Simulation summary

formula	symmetry	method	E$_{form}$ [eV atom⁻¹]
KBaHfNbO6	F-43m	r²SCAN	-3.22